At the DFT-PBEsol level, TiNiC in P-62m (remark: doubtful) shows a room-temperature resistivity of 96.4 micro-ohm cm.

According to DFT (r2SCAN), YPtGe3 in I4mm has a room-temperature resistivity of 37.6 micro-ohm cm.

At the DFT-PBEsol level, TaMo2 in Fd-3m (remark: doubtful) shows a room-temperature resistivity of 94.2 micro-ohm cm.

According to DFT-PBEsol, TaZrCGe in P-6m2 (on the lattice of HfZrCGe) has a room-temperature resistivity of 51.3 micro-ohm cm.

According to DFT-PBEsol, Sc2Rh6B in Fm-3m has a room-temperature resistivity of 10.7 micro-ohm cm.

At the DFT-PBEsol level, TaNi2In in Fm-3m shows a room-temperature resistivity of 45.2 micro-ohm cm.

At the DFT-PBEsol level, NbIrP in P-62m (remark: doubtful) shows a room-temperature resistivity of 194.7 micro-ohm cm.

According to DFT-PBEsol, MgScAu2 in Fm-3m (remark: doubtful: two programs disagree under PBEsol) has a room-temperature resistivity of 12.5 micro-ohm cm.

According to DFT (r2SCAN), HfTi3CN3 in Pm-3m has a room-temperature resistivity of 17.6 micro-ohm cm.

At the DFT-PBEsol level, TiMoCN in P-3m1 shows a room-temperature resistivity of 35.9 micro-ohm cm.

At the DFT-PBEsol level, TaWTi in Amm2 (on the lattice of TaWMo) shows a room-temperature resistivity of 22.8 micro-ohm cm.

At the DFT (r2SCAN) level, ordered Pd2Ge0.5Si0.5 in P4mm (on the lattice of Ni4GeSi) shows a room-temperature resistivity of 11.8 micro-ohm cm.